Calculated properties

With r2SCAN meta-GGA, we obtain for Sc₃GaO₆ (No. 146) (+3% (112̄0) biaxial strain) a theoretical band gap of 4.56 eV.
With HSE06@PBE, we obtain for SrTe2 (I4/mcm) a theoretical band gap of 0.73 eV.
Calculations on Na₂AlInSi₄O₁₂ (No. 5) (+2.4% (001) biaxial strain) with DFT (PBE) yield a theoretical band gap of 4.04 eV.
With DFT (PBE), we obtain for GeSiO₄ (No. 65) (cell parameters taken from SnSiO₄) a theoretical band gap of 0.80 eV.